HSE06 hybrid DFT run on Mg2AgInS4 (Cm), (010) surface, 8.1 Å film finished: specific surface energy = 0.45 J/m^2
rVV10 run on Nb2S2Se4W (Cm) (remark: doubtful: the cell and its end members may not have kept one structure) finished: mixing enthalpy with respect to C2/m Nb2WSe6 and C2/m Nb2WS6 = -7.745 meV per atom
HSE06 hybrid DFT run on CuMg3Pt2Y3 (P31m), Mg_Y[0], pure-element reservoirs, 27-atom supercell (remark: doubtful: it includes the strain energy of another functional's geometry) finished: ΔE_f = 0.92 eV
OFR2 run on (10-10) BiGa3 surface (P6_3/mmc), 5.7 Å slab finished: work function φ = 4.25 eV
r2SCAN+rVV10 run on Ga6MgZr (P4/mmm), Ga_Mg[0], pure-element reservoirs, 32-atom supercell finished: ΔE_f = 0.89 eV
r2SCAN meta-GGA run on PaCl4 (protactinium tetrachloride) (I4_1/amd), (001) slab, 9.4 Å slab (remark: doubtful: it includes the strain energy of another functional's geometry) finished: specific surface energy = 0.19 J/m^2
r2SCAN+SOC run on Al2AsSb (R-3m), neutral Al vacancy, 28-atom cell finished: DOS near E_F (about ±0.4 eV) = 0.302 states/eV per atom
PET-OMat-S (machine-learned potential) run on AlAu4Sn3Sr2 (P-4m2), La_Sr, 1 in every 6 substituted finished: substitutional energy = -0.43 eV
PET-OMAD-S (machine-learned potential) run on (100) Hf8Sn surface (I4/mmm), 9.5 Å slab finished: specific surface energy = 2.05 J/m^2
HSE06 hybrid DFT run on HfN5Ti5 (C2/m) finished: DOS near E_F (about ±0.4 eV) = 0.366 states/eV per atom
PBEsol+DMFT run on NbAs2 (C2/m), Cr substituting for Nb, 16.7% Cr finished: max. long-lived d moment (PM state) = 0.932 Bohr magnetons, largest unscreened (instantaneous) d-shell local moment = 2.265 Bohr magnetons
HSE06 hybrid DFT run on Ga7InP8 (R3m), S_P (site 3 of 8), 1 in every 24 substituted finished: computed widest band gap in the vicinity of the Fermi level = 1.656 eV, computed energy separation between the highest filled and lowest empty states = 0.000 eV
r2SCAN meta-GGA run on MnRuP4 (P2/m) finished: E_f = -0.52 eV atom⁻¹
HSE06 hybrid DFT run on Al8Cu4U (I4/mmm) finished: DOS near E_F (about ±0.4 eV) = 0.348 states/eV per atom, spin polarization near E_F = 24.17 %, largest single-site spin moment (m_max) = 2.115 Bohr magnetons
PET-OMAD-S (machine-learned potential) run on GeSn2Te4 (C2/m) finished: polycrystalline shear modulus in the Voigt-Reuss-Hill approximation = 22.04 GPa, Young's modulus (Voigt–Reuss–Hill average) = 56.04 GPa, isotropic Poisson ratio (VRH) = 0.271, polycrystalline longitudinal elastic wave velocity v_l = 3.276 km s⁻¹, transverse elastic wave velocity in the polycrystal = 1.835 km s⁻¹, elastic-constant Debye temperature T_D = 196.3 K
TM run on OPb2Ti6 (P-3m1), Mn_Pb, 1 in every 6 substituted finished: DOS near E_F (about ±0.4 eV) = 1.030 states/eV per atom, spin polarization near E_F = 5.29 %, net spin magnetisation per cell = 3.186 Bohr magnetons, largest single-site spin moment (m_max) = 3.146 Bohr magnetons
rev-vdW-DF2 run on Co2Ge (dicobalt germanide) (P4/nmm), (001) slab, 17.5 Å slab finished: work function φ = 4.76 eV
DFT-LDA run on Co4Ge2Si2Zr3 (Immm), Vac_Zr[0] (12-fold site), supercell of 33 atoms finished: DOS near E_F (about ±0.4 eV) = 0.815 states/eV per atom
r2SCAN meta-GGA run on MgN3Zr2 (Pnma), Zn_Mg, 1 in every 8 substituted finished: substitutional energy = 2.39 eV
HSEsol run on (100) Hf2N4NbZr surface (I-4m2), 6.7 Å slab finished: computed energy band gap = 0.00 eV
DFT-LDA run on Sr2InSbO6 (P21/c), Cl substituting for O (site 3 of 3), 1 in 24 (remark: doubtful: it includes the strain energy of another functional's geometry) finished: substitutional energy = 3.56 eV
GGA-PBEsol run on TiCrIrZn (F-43m), (110) surface, 6.4 Å film finished: average distance from each atom to its closest neighbor = 2.498 Å, vertical distance between the film's topmost and bottommost nuclei = 4.608 Å, minimum nearest-neighbour distance = 2.412 Å
HSE06 hybrid DFT run on (110) Co5Ga4Mg surface (P4/mmm), 8.1 Å slab (remark: doubtful: it includes the strain energy of another functional's geometry) finished: specific surface energy = 0.44 J/m^2
GGA-PBEsol run on NbGeAs (P4/nmm), (100) surface, 7.1 Å film finished: specific surface energy = 1.74 J/m^2